With HSE06, we obtain for SbNO [Cc] a calculated smallest direct gap of 3.095 eV, a shear modulus (Hill average) of 13.04 GPa, a Young's modulus (Hill average) of 32.21 GPa, a Poisson's ratio (Hill average) of 0.235, a longitudinal speed of sound in a polycrystal of 3.054 km/s and a transverse speed of sound in a polycrystal of 1.798 km/s.
With optPBE-vdW, we obtain for ordered Cd0.2Zn0.8S0.4Se0.6 [R3m] a calculated smallest direct gap of 1.199 eV.